First-principles data

Within r2SCAN meta-GGA, the (100) surface of TiTaSi4 (C2/m) (20.4 Å film) is found to have a γ_surf of 1.60 J/m^2. ordered Sn0.5Si4.5C (Cm, monoclinic) was studied in r2SCAN meta-GGA, where its ρ equals 3.257 g/cm3, its average distance from each atom to its closest neighbor equals 2.102 Å, its unit-cell edge length a equals 15.83 Å, its unit-cell edge length b equals 3.411 Å, its c-axis length equals 7.977 Å and its β angle of the conventional unit cell equals 110.6 degrees. Within DFT (PBE), PbCdSeTe (R3m, rhombohedral) is found to have an atomic volume of 29.3 Å^3/atom. Within DFT (PBEsol), Li2FeNiO4 (I-4m2, tetragonal) (remark: doubtful) is found to have a DOS near EF (about ±0.4 eV) of 0.530 states/eV per atom and a near-EF spin polarization of -39.95 %.